First-principles data

monoclinic HfO2 (space group P21/c), Si on Hf's site next to Sn on Hf's site, charge +1, spin 1/2, about C1 symmetry, nucleus: Hf with 7 O at 2.02 to 2.31 Å, 2.14 Å from the atom with the most spin | HSE06 | site spin magnetisation (Voronoi-cell integration) -0.005 electrons | d-projected spin magnetization within the atom's PAW sphere -0.005 electrons